With PBEsol, we obtain for a neutral arsenic monovacancy (site 2 of 7) in indium gallium aluminum arsenide InGa4Al2As7 (space group R3m, #160) (42 atoms per supercell) a net spin magnetization integrated over the cell of 0.986 μB and a maximum local spin moment of 0.096 μB.
Calculations on a rhenium dopant on an iron site in FeGa3 intermetallic (space group P4_2/mnm, #136) (1 of 8 replaced) with r2SCAN+rVV10 (remark: doubtful) yield a net spin magnetization integrated over the cell of 1 μB and a maximum local spin moment of 1.519 μB.
Calculations on a hafnium dopant on a lanthanum site in barium lanthanum ruthenium oxide Ba2LaRuO6 (space group P-1, #2) (1 of 4 replaced) with r2SCAN+D3(BJ) (remark: not the ground state) yield a net spin magnetization integrated over the cell of 11 μB and a maximum local spin moment of 1.722 μB.
Calculations on a strontium dopant on a calcium site (site 1 of 2) in calcium ruthenium silver oxide Ca2RuAgO6 (space group R3, #146) (1 of 14 replaced) with r2SCAN yield a net spin magnetization integrated over the cell of 7 μB and a maximum local spin moment of 1.314 μB.
With AM05, we obtain for a neutral lithium monovacancy in lithium manganese fluoride Li2MnF5 (space group C2/c, #15) (32 atoms per supercell) a net spin magnetization integrated over the cell of 1 μB and a maximum local spin moment of 3.548 μB.
With r2SCAN, we obtain for a germanium dopant on an antimony site in sodium beryllium antimonide NaBeSb (space group P6_3/mmc, #194) (1 of 8 replaced) (remark: doubtful) a net spin magnetization integrated over the cell of 0.305 μB and a maximum local spin moment of 0.087 μB.
Calculations on a neutral cadmium monovacancy in cubic CdO2 (24 atoms per supercell) with DSH (remark: doubtful) yield a net spin magnetization integrated over the cell of 0.250 μB and a maximum local spin moment of 0.065 μB.
Calculations on a neutral native rubidium interstitial in rubidium sodium ruthenium oxide Rb3NaRu2O8 (space group P-3m1, #164) (28 atoms per supercell) with LDA yield a net spin magnetization integrated over the cell of 7 μB and a maximum local spin moment of 0.698 μB.